Simulation summary

With PBEsol, we obtain for Ag3Cu3Sn2 (R3m) a formation energy per atom of 0.10 eV per atom. With PET-MAD-S 1.6 (machine-learned potential), we obtain for InGaTe2 (I222) a formation energy per atom of -0.32 eV per atom. With PBEsol, we obtain for Ta$_2$CAl (R-3m) a formation energy per atom of -0.46 eV per atom. Calculations on LaNi$_2$SnSi (I4mm) with PBE yield a formation energy per atom of -0.64 eV per atom.